DFT results

Task: estimate the WC result for an Au2 Co1 Pd1 Sn4(010) slab [C2/m] (film thickness 6.2 Å).
Answer: work function 4.31 eV

Task: estimate the DFT-PBEsol result for C substituting for N in MgY2AlN [P4/mmm] (1 in 8).
Answer: energy of substitution 2.82 eV

Task: estimate the HLE16 result for a beta-cobalt pyroarsenate(110) slab [C2/m] (film thickness 14.9 Å).
Answer: highest spin moment of any atom 2.653 Bohr magnetons

In experiments on GaSb (cubic, F-43m), the band gap is 0.72 eV (300 K).
Task: estimate the LAK result for gallium antimonide (GaSb) [P4₂/mnm].
Answer: calculated band gap E_g 0.56 eV

Q: What does r²SCAN+SOC give for C substituting for P (site 1 of 5) in In5AlP5As [Cm] (1 in 15)?
A: The calculated largest E_g near the Fermi energy is 1.063 eV and the calculated energy gap between occupied and unoccupied states is 0.000 eV.

Task: estimate the BLYP result for Bi2 La3 Sb2 Y1 [Cmmm] (remark: doubtful: it includes the strain energy of another functional's geometry).
Answer: E_mix (ref. La₃YSb₄ and La₃YBi₄, both Cmmm) 6.244 meV/atom

Q: What does rev-vdW-DF2 give for Pb substituting for Ag (4-fold site) in Ag3 Ba2 Pd1 Sb4 [P4̄m2] (1 out of 12)?
A: The DOS near E_F (about ±0.4 eV) is 0.424 states/eV per atom.

Q: What does r²SCAN+D3(BJ) give for S substituting for Se in beryllium selenide (BeSe) [P3̄m1] (1 out of 18)?
A: The lattice constant a is 3.623 Å, the unit-cell edge length c is 6.366 Å, the average bond length at the dopant site (4 nearest neighbors) is 2.121 Å and the change in average atomic volume is -0.715 %.

Task: estimate the DFT-PBEsol result for H substituting for O (4-fold site) in Ca1 Cu2 O3 [Pmmn] (H doping level: 16.7%).
Answer: DOS near E_F (about ±0.4 eV) 0.227 states/eV per atom

Task: estimate the DFT-PBEsol result for a Ca1 H4 K1 Rb1(100) slab [I4mm] (film thickness 8.8 Å).
Answer: VBM depth below vacuum 3.97 eV

Task: estimate the DFT-PBEsol result for HfTi2SiO8 [Imm2].
Answer: lowest Γ-point phonon frequency excluding acoustic modes (imaginary reported as negative) -158.5 cm⁻¹

Task: estimate the rev-vdW-DF2 result for Sb substituting for Ge in PtNi3GeSi3 [R3] (1 in 4) (remark: doubtful: the average over energy may be far from the value at the Fermi level itself, and can even change the other way).
Answer: DOS near E_F (about ±0.4 eV) 0.332 states/eV per atom

Task: estimate the SevenNet-l3i5 (machine-learned potential) result for a neutral Co-on-Fe antisite defect in Co1 Fe1 Rh4 [Pmmm] (relative to the pure elements, supercell of 48 atoms).
Answer: defect formation enthalpy ΔH_f -0.08 eV

Q: What does PET-MAD-S 1.6 (machine-learned potential) give for a neutral Nb vacancy defect in As1 C1 Nb1 Ti1 [P6₃mc] (relative to the pure elements, supercell of 32 atoms)?
A: The defect formation enthalpy ΔH_f is 3.68 eV.

Task: estimate the DFT-HSE06 result for Fe3Pt2Ni [P4/mmm].
Answer: net magnetization 1.85 Bohr magnetons per atom

Q: What does SevenNet-0 (machine-learned potential) give for Cu1 Ir2 Zr1 [P4/mmm]?
A: The ΔH_f is -0.49 eV atom⁻¹.

Task: estimate the PET-OMat-S (machine-learned potential) result for a neutral native Au interstitial in Au1 Br7 Cs2 [I4/mmm] (relative to the pure elements, supercell of 30 atoms) (remark: doubtful: the cell, or its vacuum, may be too small for this result).
Answer: defect formation enthalpy ΔH_f 0.51 eV

Q: What does optB88-vdW give for a neutral Sn vacancy defect (next to 3 Ge and 1 Sn) in Ge7 Si2 Sn3 [C2] (36-atom simulation cell)?
A: The DOS near E_F (about ±0.4 eV) is 0.182 states/eV per atom.

Q: What does MGGAC give for Rh substituting for Ge in magnesium germanium phosphide (MgGeP₂) [I4̄2d] (1 out of 8)?
A: The cell spin magnetic moment is 1.004 Bohr magnetons and the highest spin moment of any atom is 0.386 Bohr magnetons.

Task: estimate the DFT-HSE06 result for a Cd4 Mg1 S3 Se2(112̄0) slab [R3m] (film thickness 4.2 Å).
Answer: calculated minimum direct energy gap 3.145 eV

Task: estimate the DFT (LDA) result for a neutral interstitial H atom in Ge7 Si2 Sn5 [R3m] (relative to the pure elements, supercell of 42 atoms) (remark: doubtful: it includes the strain energy of another functional's geometry).
Answer: defect formation enthalpy ΔH_f 1.18 eV

Q: What does PET-OMAD-S+D3(BJ) (machine-learned potential) give for Cd1 Nb1 O6 V1 [Amm2]?
A: The volume is 18.1 Å³/atom.

Q: What does HISS+SOC give for a Pb1 S2 Sn1(010) slab [C2/m] (film thickness 4.1 Å)?
A: The EA is 3.36 eV.

Task: estimate the DFT-r2SCAN result for C3 Nb2 Ta3 Ti1 [P3m1].
Answer: DOS near E_F (about ±0.4 eV) 0.457 states/eV per atom